DFT results

## tungsten diselenide, 2D sheet
r2SCAN results
lattice parameter a: 3.316 Å
average nearest-neighbour interatomic distance: 2.536 Å
separation of the outermost nuclei along the surface normal: 3.325 Å
avg. distance from Se to its 3 NNs: 2.536 Å

## Be₂CsBO₃F₂ in R32, neutral V_B center, 36-atom host supercell
PBEsol results
net magnetic moment of the simulation cell (spin only): 3 μB
largest atomic spin magnetic moment: 0.651 μB